Computed values

β-Si3N4(0001) surface with 6.0 NH2/nm² and 6.0 NH/nm², reaction N-H* + SiMe2(NMe2)2 → N-SiMe(NMe2)2* + CH4 (first ligand exchange), 1.50 nm² surface cell by RPBE//r2SCAN+rVV10 (remark: not checked against measurements) → adsorption energy before reaction (negative if bound) 0.31 eV, reaction energy (from the separated reactants to the separated products) 0.07 eV, reaction energy (from the separated reactants to the adsorbed products, before desorption) 0.21 eV, desorption energy of the gaseous product -0.14 eV
polar orthorhombic (space group No. 29) ZrO2 with Sc on 6.25% of cation sites, compensating V_O on 1.56% and uncompensated V_O on 1.56% of O sites, fully relaxed, one Zr30Sc2O62 SQS, lowest unconstrained polarization switching pathway found for 32 f.u. by DFT-r2SCAN (remark: not checked against measurements; a path that begins at a vacancy wasn't tried) → switching barrier 34.8 meV per formula unit
t-phase Hf0.5Zr0.5O2 (space group P42/nmc) with 6.25 cation% Ti, in-plane cell vectors of the polar phase's (001) plane scaled by -1% biaxial strain, own orientation of lowest energy, one special quasi-random Hf15Zr15Ti2O64 cell by r2SCAN+rVV10 (remark: this method missed its lab check) → energy relative to the polar Pca21 film 44.1 meV per formula unit
gas-phase dissociation ZnH(SiMe3) → Zn(SiMe3) + H by r2SCAN-D4//ωB97X-D3(BJ) (remark: not checked against measurements) → bond dissociation energy at 0 K 3.12 eV
(0001) face of low quartz (SiO2), initially adsorbate-free and closed by Si–O–Si linkages, with HF adsorbed to an areal density of 7.0 nm⁻², 1.44 nm² surface cell by HSE06//r2SCAN+rVV10 (remark: a rebuilt layer, which a real surface needn't reach) → highest occupied level of the slab's upper half (relative to vacuum) -9.29 eV, lowest unoccupied level of the slab's upper half (relative to vacuum) -1.28 eV
FSG (SiOF) with 7 at.% F (modeled as Si36F8O68), one Cl2 molecule, solute at rest in its lowest-energy site in one amorphous cell, centred 2.92 Å from the nearest atom of the solute-free host, minimum solute–host separation r(Cl–O) = 3.16 Å by r2SCAN+rVV10 (remark: the glass is a bond-switching model) → harmonic wavenumber of the guest with the glass held still (highest mode) 550 cm-1, harmonic wavenumber of the guest with the glass held still (2nd highest mode) 120 cm-1, harmonic wavenumber of the guest with the glass held still (3rd highest mode) 90 cm-1, harmonic wavenumber of the guest with the glass held still (4th highest mode) 80 cm-1, harmonic wavenumber of the guest with the glass held still (5th highest mode) 50 cm-1, harmonic wavenumber of the guest with the glass held still (6th highest mode) 40 cm-1
C14 MoBe2 (space group P63/mmc), r2SCAN structure by r2SCAN + SOC → ballistic conductance per area (across the (0001) plane) 0.570 ×10¹⁵ S/m², ballistic conductance per area (across the (10-10) plane) 0.415 ×10¹⁵ S/m², ballistic conductance per area (across the (11-20) plane) 0.424 ×10¹⁵ S/m², ballistic conductance per area (across the (10-11) plane) 0.453 ×10¹⁵ S/m²
RP-type layered perovskite Sr3Ti2O7, (001) film at +3% biaxial strain, space group Cmc21 by DFT (LDA) (remark: not checked against measurements) → strain energy relative to the stress-free cell 223.1 meV per formula unit, mean in-plane stress (positive if tensile) 6.4 GPa
H/Si(110) at a coverage of one H on every top-layer Si atom, etch step (*Si)(*SiH)SiF2 + HF(g) → (*Si)SiF3 + *SiH2 (HF breaking the Si-Si chain bond; once the site has reacted with 1 HF), 1.25 nm² surface cell by RPBE//r2SCAN+rVV10 (remark: r2SCAN+rVV10 missed its lab check on barriers) → activation barrier (from the adsorbed state) 1.41 eV, transition-state energy (relative to the separated reactants) 1.31 eV, reverse barrier 1.43 eV
a shorted capacitor of wurtzite Al0.67Sc0.33N (0001) between Al(111) electrodes, 8 cation planes thick, ordered alloy with zigzag chains of the rarer cation, fcc Al strained to fit the film, abrupt single-domain model, with 1/3 H added for each outermost cation at its top interface, polarized toward the top interface, at the interface that the polarization points away from by r2SCAN+rVV10 (remark: not checked against measurements; an electrode reconstructed) → distance from the film's outermost cations to the electrode's first plane 2.58 Å, buckling of the electrode's first plane 0.87 Å, Bader charge of the nearer half of the electrode 5.56 e/nm², mean Bader charge of the film's outermost N -2.29 e, greatest height of the film's N beyond its outermost cations 0.58 Å
clean TiN(100) slab, surface Ti atom (bonded to 5 N, and to F of the adsorbate; 0.1 Å above the adsorbate-free surface's top heavy atom; one of 2 alike) beside reacted octafluorocyclobutane (split into C4F6 (on Ti) and 2 × F (on Ti)), θ = 0.86 nm⁻² by RPBE ΔSCF on r2SCAN+rVV10 geometries (remark: its lab check passed, but had no case like this; its calibration, in a metal, may not carry over; other products may be lower) → core-level Ti 2p3/2 binding energy (from the Fermi level, calibrated to one measured line) 455.49 eV
aqueous cleavage of the Si-Si bond of SiH(OSiH3)(SiH3)-SiH3 (a cluster model of silicon's native oxide) by water, extra explicit H2O: 3, medium: pure water, mechanism: associative by DLPNO-CCSD(T)/CBS//B3LYP-D4 plus ωB97M-V/SMD solvation (remark: this method missed its lab check; the change with temperature is unreliable) → log10 of the Eyring rate per bond in s⁻¹ (80 °C, in pure water) -6.6, log10 of the Eyring rate per bond in s⁻¹ (160 °C, in pure water) -4.5